Calculations on TiFeCuIn [F-43m] with r²SCAN (remark: not the ground state; doubtful) yield a density of 7.777 g/cm³, a mean distance to the nearest neighbour of 2.694 Å, a lattice constant a of 6.222 Å and a mean distance from the Fe site to its 8 nearest neighbours of 2.694 Å.
Calculations on Ca3Li2Al [P4/mmm] with r²SCAN yield a density of 1.511 g/cm³, a mean distance to the nearest neighbour of 3.341 Å, a lattice constant a of 3.826 Å, a lattice constant c of 12.09 Å and a mean distance from the Li site to its 14 nearest neighbours of 3.644 Å.
With GGA-PBEsol, we obtain for Ba2AlBiO6 [Fm-3m] a density of 7.566 g/cm³, a mean distance to the nearest neighbour of 2.144 Å, a lattice constant a of 8.105 Å and a mean distance from the Al site to its 6 nearest neighbours of 1.943 Å.
With GGA-PBEsol, we obtain for Cd2PbTe3 [Cc] a density of 6.128 g/cm³, a mean distance to the nearest neighbour of 2.842 Å and a mean distance from the Pb site to its 4 nearest neighbours of 3.108 Å.
With r²SCAN, we obtain for Pb4ZnS2Te3 [R3m] a density of 5.937 g/cm³, a mean distance to the nearest neighbour of 2.802 Å, a lattice constant a of 4.347 Å, a lattice constant c of 68.76 Å and a mean distance from the Pb site to its 4 nearest neighbours of 3.048 Å.
With r²SCAN, we obtain for BSb [P63mc] a density of 6.105 g/cm³, a mean distance to the nearest neighbour of 2.267 Å, a lattice constant a of 3.694 Å, a lattice constant c of 6.101 Å and a mean distance from the B site to its 4 nearest neighbours of 2.271 Å.
Calculations on KLiTe [P-6m2] with GGA-PBEsol yield a density of 3.099 g/cm³, a mean distance to the nearest neighbour of 3.014 Å, a lattice constant a of 4.667 Å, a lattice constant c of 4.932 Å and a mean distance from the Te site to its 3 nearest neighbours of 2.694 Å.
Calculations on MnHg4Se2Te3 [Imm2] with r²SCAN (remark: not the ground state) yield a density of 7.189 g/cm³, a mean distance to the nearest neighbour of 2.734 Å, a lattice constant a of 4.523 Å, a lattice constant b of 4.524 Å, a lattice constant c of 31.56 Å and a mean distance from the Hg site to its 4 nearest neighbours of 2.766 Å.
Calculations on Ag3LiBa4P4 [Imm2] with HSE yield a density of 5.346 g/cm³, a mean distance to the nearest neighbour of 2.862 Å, a lattice constant a of 4.504 Å, a lattice constant b of 17.75 Å, a lattice constant c of 7.798 Å and a mean distance from Ag to its 3 nearest neighbours of 2.608 Å.
With r²SCAN, we obtain for Cd3MgSe4 [P3m1] a density of 4.981 g/cm³, a mean distance to the nearest neighbour of 2.626 Å, a lattice constant a of 4.311 Å, a lattice constant c of 14.03 Å and a mean distance from the Se site to its 4 nearest neighbours of 2.637 Å.
With r²SCAN, we obtain for In2Ni2Sb [P-3m1] a density of 8.633 g/cm³, a mean distance to the nearest neighbour of 2.664 Å, a lattice constant a of 4.380 Å, a lattice constant c of 5.427 Å and a mean distance from the Ni site to its 7 nearest neighbours of 2.705 Å.
Calculations on Al2GaY3N6 [P3m1] with HSE yield a density of 4.583 g/cm³, a mean distance to the nearest neighbour of 2.006 Å, a lattice constant a of 3.462 Å, a lattice constant c of 16.56 Å and a mean distance from the Y site to its 4 nearest neighbours of 2.197 Å.
Calculations on Cu2PbSrP2 [P-3m1] with r²SCAN yield a density of 6.596 g/cm³, a mean distance to the nearest neighbour of 2.595 Å, a lattice constant a of 4.028 Å, a lattice constant c of 8.668 Å and a mean distance from the P site to its 3 nearest neighbours of 2.333 Å.
With r²SCAN+rVV10, we obtain for ScInSeTe2 [R-3m] a density of 5.670 g/cm³, a mean distance to the nearest neighbour of 2.840 Å, a lattice constant a of 4.086 Å, a lattice constant c of 60.04 Å and a mean distance from the In site to its 6 nearest neighbours of 2.913 Å.
With GGA-PBEsol, we obtain for Al2La4O [I4/mmm] a density of 5.427 g/cm³, a mean distance to the nearest neighbour of 2.734 Å, a lattice constant a of 4.861 Å, a lattice constant c of 16.20 Å and a mean distance from the Al site to its 9 nearest neighbours of 3.351 Å.
With r²SCAN, we obtain for WNi2 [P6/mmm] a density of 13.82 g/cm³, a mean distance to the nearest neighbour of 2.408 Å, a lattice constant a of 4.063 Å, a lattice constant c of 2.532 Å and a mean distance from the W site to its 14 nearest neighbours of 2.647 Å.
Calculations on Mn6Co3MgO16 [P3m1] with GGA-PBEsol (remark: not the ground state; doubtful) yield a density of 5.069 g/cm³, a lattice constant a of 5.703 Å, a lattice constant c of 9.149 Å and a mean distance from Co to its 4 nearest neighbours of 1.924 Å.
Calculations on Al4Rh3Cu [Im-3m] with r²SCAN yield a density of 7.555 g/cm³, a mean distance to the nearest neighbour of 2.578 Å, a lattice constant a of 5.954 Å, a mean distance from Rh to its 8 nearest neighbours of 2.578 Å and a mean distance from Cu to its 8 nearest neighbours of 2.578 Å.
Calculations on HfZrSnTe6 [P3m1] with r²SCAN+rVV10 yield a density of 6.727 g/cm³, a mean distance to the nearest neighbour of 2.910 Å, a lattice constant a of 4.024 Å, a lattice constant c of 20.32 Å and a mean distance from the Sn site to its 6 nearest neighbours of 2.925 Å.
With r²SCAN, we obtain for Zn2RuZr [P4/mmm] a density of 8.541 g/cm³, a mean distance to the nearest neighbour of 2.674 Å, a lattice constant a of 3.782 Å, a lattice constant c of 4.392 Å and a mean distance from the Zn site to its 12 nearest neighbours of 2.823 Å.
Calculations on Zr3N2S [P6_3/mmc] with r²SCAN yield a density of 6.681 g/cm³, a mean distance to the nearest neighbour of 2.355 Å, a lattice constant a of 3.291 Å, a lattice constant c of 17.69 Å and a mean distance from the N site to its 6 nearest neighbours of 2.303 Å.
Calculations on AlNaI4 [I-4] with r²SCAN yield a density of 3.248 g/cm³, a mean distance to the nearest neighbour of 2.649 Å, a lattice constant a of 7.240 Å, a lattice constant c of 10.88 Å and a mean distance from the Na site to its 4 nearest neighbours of 3.117 Å.
With GGA-PBEsol, we obtain for IrPrSi [P4/nmm] a density of 10.39 g/cm³, a mean distance to the nearest neighbour of 2.638 Å, a lattice constant a of 4.052 Å, a lattice constant c of 7.033 Å and a mean distance from the Ir site to its 4 nearest neighbours of 2.441 Å.
With GGA-PBEsol, we obtain for TaTiP [Pmmn] a density of 9.364 g/cm³, a mean distance to the nearest neighbour of 2.509 Å, a lattice constant a of 3.413 Å, a lattice constant b of 3.969 Å, a lattice constant c of 6.802 Å and a mean distance from the Ta site to its 8 nearest neighbours of 2.636 Å.